{"formula": "monoclinic HfO2", "sg": "No. 14", "case": "Tc dopant on a Hf site, charge -1, spin 1, about C1 symmetry, nucleus: Hf with 7 O at 2.04 to 2.24 Å, 3.15 Å from the atom with the most spin", "xc": "HSE06", "remark": "hardly checked against measurements for such a metal; the isotropic part lacks core polarization", "¹⁷⁷Hf A-tensor eigenvalue of smallest magnitude [MHz]": 9.21, "intermediate-magnitude principal value of the ¹⁷⁷Hf hyperfine tensor [MHz]": 9.74, "¹⁷⁷Hf principal hyperfine coupling constant (largest in magnitude) [MHz]": 10.3}
{"formula": "hafnium zirconate", "sg": "No. 7", "case": "Y_{Zr}-La_{Zr} associate, polar orthorhombic phase, Hf and Zr in alternate (001) planes, charge -1, spin 1/2, about C1 symmetry, nucleus: Hf with 7 O at 2.03 to 2.29 Å, 4.04 Å from the atom with the most spin", "xc": "HSE06", "remark": "this charge is never the stable one; the isotropic part lacks core polarization", "¹⁷⁷Hf A-tensor eigenvalue of smallest magnitude [MHz]": 13.5, "intermediate-magnitude principal value of the ¹⁷⁷Hf hyperfine tensor [MHz]": 13.9, "¹⁷⁷Hf principal hyperfine coupling constant (largest in magnitude) [MHz]": 27.8}
{"formula": "α-aluminum(III) oxide", "sg": "No. 167", "case": "V_{Al}-Hf_{Al} associate, charge +1, spin 3/2, about C1 symmetry, nucleus: Hf with 6 O at 1.92 to 2.25 Å, part of the defect, 4.34 Å from the atom with the most spin", "xc": "HSE06", "remark": "the ground state is unsure; the isotropic part lacks core polarization", "¹⁷⁷Hf A-tensor eigenvalue of smallest magnitude [MHz]": -0.35, "intermediate-magnitude principal value of the ¹⁷⁷Hf hyperfine tensor [MHz]": -0.49, "¹⁷⁷Hf principal hyperfine coupling constant (largest in magnitude) [MHz]": -0.59}
{"formula": "alpha-quartz SiO2", "sg": "P3221", "case": "Hf on Si's site next to interstitial Cu, charge 0, spin 1/2, about C1 symmetry, nucleus: Hf with 4 O at 1.93 to 1.98 Å and 1 Cu at 2.61 Å, part of the defect, 2.61 Å from the atom with the most spin", "xc": "HSE06", "remark": "hardly checked against measurements for such a metal; this charge is never the stable one; the isotropic part lacks core polarization", "¹⁷⁷Hf A-tensor eigenvalue of smallest magnitude [MHz]": 246, "intermediate-magnitude principal value of the ¹⁷⁷Hf hyperfine tensor [MHz]": 251, "¹⁷⁷Hf principal hyperfine coupling constant (largest in magnitude) [MHz]": 280}